Simulation summary

chlorine-passivated Si(100)-2×1 surface with a single Cl on every dimer atom, surface Si atom (bonded to 3 Si, and to Br of the adsorbate; 1.9 Å below the adsorbate-free surface's top heavy atom) beside reacted HfBr4 (split into Br3ClHf (with Cl from the slab, with no bond to the surface) and Br (on Si)), coverage 0.85 per nm² by r2SCAN on r2SCAN+rVV10 geometries (remark: other products may be lower) → Bader atomic charge q(Si) in the electronic ground state 0.60 e, Bader charge on Si in the core-hole state, including the charge of the hole -0.71 e
(101) facet of SiO₂ in the α-cristobalite phase capped with 4.9 NH₂ per nm², surface Si atom (bonded to 3 O and N; 1.9 Å below the surface's top heavy atom; one of 4 alike) by r2SCAN on r2SCAN+rVV10 geometries (remark: one of several forms of this termination; the surface is metastable, as it has a lower form) → Bader atomic charge q(Si) in the electronic ground state 3.20 e, Bader charge on Si in the core-hole state, including the charge of the hole 3.41 e
4H-SiC [P63mc], B on C's site next to F on C's site, 4H polytype, charge 0, on the C site with 4 Si at 1.89 Å, atom: Si with 2 C at 1.88 Å and 1 B at 1.97 Å, 2.0 Å from the defect by r2SCAN meta-GGA → ground-state q_Bader(Si) 1.88 e, change in Si Bader charge relative to the perfect crystal -0.85 e
β-trisilicon tetranitride, Ge incorporated on the Si sublattice adjacent to B incorporated on the Si sublattice, charge -1 by r2SCAN meta-GGA → 2-atom average of the Si net atomic charge (Bader) at 3.2 Å from the defect center 3.10 e, 2-atom average of the Si net atomic charge (Bader) at 3.3 Å from the defect center 3.11 e, Q_N (Bader, single atom at r = 3.6 Å from the defect centre) -2.34 e, 2-atom average of the Si net atomic charge (Bader) at 4.2 Å from the defect center 3.10 e